compound, symmetry, case, theory, calculated electronic band gap [eV]
cubic Ti3AlC, Pm-3m, under uniaxial strain of +0.75% in the [110] direction, WC, 0.00
scheelite-type zirconium germanate, -, -0.8% equibiaxial strain in (100), HLE17, 4.36